θ-aluminium oxide (C2/m), H interstitial defect, spin magnetic moments of 0 and 1 μB in charge states +1 and 0, respectively by HSE06 (remark: one charge is never the lowest (negative U)) => transition level ε(0/+1) measured from the VBM 5.42 eV, transition level ε(0/+1) measured down from the CBM 1.16 eV